polar orthorhombic (Pca21) ZrO2 with N on 3.12% of the anion sites and compensating vacancies on 1.56% of the O sites, (001) film at 0% biaxial strain, Zr32O61N2 cell, uniform polarization reversal with oxygen crossing the cation planes, through Pbcm by HSE06 on r2SCAN+rVV10 geometries (remark: not checked against measurements) → switching barrier 179.5 meV per formula unit